First-principles data

crystal; space group; method; remark; excess enthalpy over a mechanical mixture of I4/mmm Sc2SnO2 and I4/mmm Sc2GeO2 [meV/atom]
ordered Sc2Sn0.5Ge0.5O2; Cmmm, no. 65; WC; doubtful: it includes the strain energy of another functional's geometry; 2.290